Computed values

c-In₂O₃, magnesium–zinc complex (Mg_In–Zn_In), charge -1, spin 1/2, on the In site with 6 O at a mean 2.18 Å and the In site with 6 O at a mean 2.19 Å, about C1 symmetry, nucleus: Mg with 6 O at 2.10 to 2.18 Å, part of the defect, 2.18 Å from the atom with the most spin by HSE06 (remark: this charge is never the stable one; the isotropic part lacks core polarization) -> ²⁵Mg isotropic hyperfine coupling constant 2.04 MHz, ²⁵Mg axial hyperfine parameter b (A∥ = a + 2b) -0.25 MHz